Calculations on Zn4SSe3 (#9) with r²SCAN yield a formation energy of -0.9 eV/atom. With SCAN, we obtain for MoFeP2 (#164) a volume of 13 Å³/atom. With PBEsol, we obtain for PbPdCo2O4 (#10) (uniaxial strain ε = +1.5% along [010]) a lattice constant a of 4.850 Å, a lattice constant b of 2.958 Å, a lattice constant c of 6.531 Å, a density of 9.049 g/cm³, a mean distance to the nearest neighbour of 1.968 Å and a shortest distance from O to its first shell of neighbours of 1.843 Å. With PET-OMat-S (machine-learned potential), we obtain for Sc5InAlN7 (#8) ((001) in-plane biaxial strain of -1.6%) an energy relative to the unstrained cell of 8.117 meV/atom and a mean in-plane stress, positive in tension of -7.307 GPa. With PBEsol, we obtain for GaCrP (P-62m) (+1.6% uniaxial strain along [1-100], other dimensions held) a density of states within about 0.2 eV of the Fermi level of 0.788 states/eV per atom, a spin polarisation near the Fermi level of -2.94 %, a largest spin moment on one atom of 0.758 μB, an energy relative to the unstrained cell of 1.847 meV/atom and a uniaxial stress, positive in tension of 2.827 GPa. With PBEsol, we obtain for Zr4CoIr3Sb4 (#215) (at the lattice parameters of Ti4CoIr3Sb4) a lowest optical phonon at the zone centre (negative if imaginary) of 117.6 cm⁻¹, a mean electronic relative permittivity of 15.76, a long-wavelength refractive index (mean over directions) of 3.969 and a birefringence (extraordinary less ordinary index) of 0.000. Calculations on CdZnSn4O10 (Amm2) (+1% biaxial strain in the (010) plane) with MACE-MPA-0 (machine-learned potential) yield an energy relative to the unstrained cell of 1.780 meV/atom and a mean in-plane stress, positive in tension of 2.009 GPa. Calculations on YGaInN3 (#156) (at the lattice parameters of YScInN3) with PBE+rVV10L yield a hole mass (harmonic mean over directions) of 0.675 m_e.